DFT results

compound & space group & case & method & result \\
\hline
Al3AsSb2 & I-4m2 & -1.5% uniaxial strain along [001] & r²SCAN & E(ε) − E(0) 1.223 meV/atom; uniaxial stress σ (positive in tension) -0.943 GPa \\
Si$_{3}$C & Imm2, orthorhombic & -1.5% (001) biaxial strain & Tersoff (force field) & E(ε) − E(0) 6.309 meV/atom; average in-plane stress (σ$_{xx}$ + σ$_{yy}$)/2 (tensile > 0) -4.715 GPa \\
Ti$_{4}$RuPd & P4/mmm, tetragonal & -2% (001) biaxial strain & r²SCAN & E(ε) − E(0) 11.00 meV/atom; average in-plane stress (σ$_{xx}$ + σ$_{yy}$)/2 (tensile > 0) -5.231 GPa \\
HgZn$_{2}$CdSSe$_{3}$ & Cm, monoclinic & +1.5% (001) biaxial strain & r²SCAN & E(ε) − E(0) 2.596 meV/atom; average in-plane stress (σ$_{xx}$ + σ$_{yy}$)/2 (tensile > 0) 1.105 GPa \\
Hg2ZnSeTe2 & Imm2 & -3.6% uniaxial strain along [100] & SOGGA11 & E(ε) − E(0) 6.726 meV/atom; uniaxial stress σ (positive in tension) -1.714 GPa \\
HfCoZn & Cmcm & +0.75% uniaxial strain along [100] & SevenNet-l3i5 (machine-learned potential) & E(ε) − E(0) 0.325 meV/atom; uniaxial stress σ (positive in tension) 0.919 GPa \\
GeSi$_{5}$ & Imm2, orthorhombic & [001] axis strained by +3%, remaining dimensions unchanged & GFN1-xTB (tight binding) & E(ε) − E(0) 7.516 meV/atom; uniaxial stress σ (positive in tension) 3.500 GPa \\
silver lanthanum molybdate (LaAgMo$_{2}$O$_{8}$) & I$\bar{4}$, tetragonal & biaxially strained by +3% in the (001) plane, cell otherwise fixed & r²SCAN+rVV10 & E(ε) − E(0) 14.53 meV/atom; average in-plane stress (σ$_{xx}$ + σ$_{yy}$)/2 (tensile > 0) 5.173 GPa \\
GeSi$_{2}$C$_{3}$ & Cm, monoclinic & +1% (001) biaxial strain & GGA-PBEsol & E(ε) − E(0) 2.935 meV/atom; average in-plane stress (σ$_{xx}$ + σ$_{yy}$)/2 (tensile > 0) 4.336 GPa \\
Hg$_{6}$ZnS$_{2}$Se$_{5}$ & R3m, rhombohedral & sheared by +1.12% between the [0001] and [1$\bar{1}$00] axes & PET-MAD-S 1.6 (machine-learned potential) & E(ε) − E(0) 0.140 meV/atom; shearing stress 0.149 GPa \\
Hg$_{2}$SeTe & R3m, rhombohedral & +3% (11$\bar{2}$0) biaxial strain & HSE & E(ε) − E(0) 13.81 meV/atom; average in-plane stress (σ$_{xx}$ + σ$_{yy}$)/2 (tensile > 0) 2.253 GPa \\
In2O3 & Pbcn & +4.5% biaxial strain in the (001) plane, other dimensions held & r²SCAN & E(ε) − E(0) 58.62 meV/atom; average in-plane stress (σ$_{xx}$ + σ$_{yy}$)/2 (tensile > 0) 15.23 GPa \\